Simulation summary

According to LDA, monoclinic MoCrAsP$_{3}$ in Cm (remark: doubtful: it includes the strain energy of another functional's geometry) has an energy of mixing ΔE$_{mix}$ (reference states: MoCrAs$_{4}$ and MoCrP$_{4}$, both in space group Cm) of 38.10 meV per atom.